{"formula": "thenardite (Na₂SO₄)", "xc": "r²SCAN", "energy offset between the first and second valence bands [eV]": 0.09}
{"formula": "CsAlSe₂O₈", "sg": "P3̄, No. 147", "xc": "r²SCAN", "energy offset between the first and second valence bands [eV]": 0.00}
{"formula": "C₁₄H₂₈Al₄B₂Br₁₄N₄", "sg": "P1̄, No. 2", "xc": "r2SCAN+rVV10", "energy offset between the first and second valence bands [eV]": 0.24}
{"formula": "ZnTl₂Se₄", "sg": "I4̄, No. 82", "xc": "r2SCAN+rVV10", "energy offset between the first and second valence bands [eV]": 0.00}
{"formula": "CdCa₂SrBr₈", "sg": "P2/m, No. 10", "xc": "r2SCAN+rVV10", "energy offset between the first and second valence bands [eV]": 0.01}
{"formula": "(NH4)(N3)", "sg": "Pmna", "xc": "r2SCAN+rVV10", "energy offset between the first and second valence bands [eV]": 0.00}
{"formula": "Mo₂MgO₇", "sg": "P2₁/c, No. 14", "xc": "r²SCAN", "energy offset between the first and second valence bands [eV]": 0.00}
{"formula": "NiNa₂H₄", "sg": "I4/mmm, No. 139", "xc": "r²SCAN", "energy offset between the first and second valence bands [eV]": 0.33}
{"formula": "AlPO₄", "sg": "P2₁, No. 4", "xc": "r²SCAN", "energy offset between the first and second valence bands [eV]": 0.06}
{"formula": "Ca3GeN3", "sg": "R-3", "xc": "r²SCAN", "energy offset between the first and second valence bands [eV]": 0.92}
{"formula": "Na₃BO₃", "sg": "P2₁/c, No. 14", "xc": "r²SCAN", "energy offset between the first and second valence bands [eV]": 0.00}
{"formula": "C₄H₁₀I₃NOPb", "sg": "P2₁2₁2₁, No. 19", "xc": "r2SCAN+rVV10", "energy offset between the first and second valence bands [eV]": 0.00}
{"formula": "Ac₂TeSe₂", "sg": "P3̄m1, No. 164", "xc": "r2SCAN+rVV10", "energy offset between the first and second valence bands [eV]": 0.45}
{"formula": "Tl3DyAs2O6", "sg": "P-3m1", "xc": "r²SCAN", "energy offset between the first and second valence bands [eV]": 0.04}
{"formula": "CaBaSe₂", "sg": "R3m, No. 160", "xc": "r2SCAN+rVV10", "energy offset between the first and second valence bands [eV]": 0.24}
{"formula": "Li8SiO6", "sg": "P63cm", "xc": "r²SCAN", "energy offset between the first and second valence bands [eV]": 0.00}
{"formula": "AcIn₂NaBr₆", "sg": "R3, No. 146", "xc": "r2SCAN+rVV10", "energy offset between the first and second valence bands [eV]": 0.03}
{"formula": "TaLa₂KO₆", "sg": "C2/m, No. 12", "xc": "r²SCAN", "energy offset between the first and second valence bands [eV]": 0.00}
{"formula": "HgFr₄P₂", "sg": "R3̄m, No. 166", "xc": "r2SCAN+rVV10", "energy offset between the first and second valence bands [eV]": 0.31}
{"formula": "HgBaK₂Sb₂", "sg": "Pmc2₁, No. 26", "xc": "r2SCAN+rVV10", "energy offset between the first and second valence bands [eV]": 0.02}
{"formula": "C₁₄H₂₂N₈O₁₂", "sg": "P1̄, No. 2", "xc": "r2SCAN+rVV10", "energy offset between the first and second valence bands [eV]": 0.04}
{"formula": "Ag₄Ba₄Si₂Te₉", "sg": "Pbam, No. 55", "xc": "r2SCAN+rVV10", "energy offset between the first and second valence bands [eV]": 0.31}
{"formula": "PdCs₂Po₂", "sg": "Immm, No. 71", "xc": "r2SCAN+rVV10", "energy offset between the first and second valence bands [eV]": 0.09}
{"formula": "RbAlSiO4", "sg": "Pna21", "xc": "r²SCAN", "energy offset between the first and second valence bands [eV]": 0.00}